Simulation summary

[optB88-vdW//rev-vdW-DF2] H2 dissociation (H2* → 2 H*) on Ru(0001) with 2.5 preadsorbed acac ligands per nm², 1.59 nm² cell, acac: acetylacetonate (remark: the same calculation in rev-vdW-DF2 missed its lab check on clean surfaces' barriers; the clean surface's cell may differ in width): energy of the transition state less that on the clean surface, both relative to the gas = -0.04 eV
[rev-vdW-DF2] surface reaction MoF_ad → Mo_ad + F_ad on C/Mo(110) (C precoverage 8.9 atoms nm⁻²), slab cell with a surface area of 1.12 nm² (remark: this method missed its lab check on clean surfaces' barriers; the layer has a lower arrangement that the search missed; the barrier may be too high, as the path starts above the reactants' lowest state; the surface itself rearranges; the layer rearranges into a higher form than its reference, and a lower one may exist; may include a further rebuilding of the surface; the barrier may be too low, as DFT didn't follow the whole path): energy of the transition state less that on the clean surface, both relative to the gas = -1.07 eV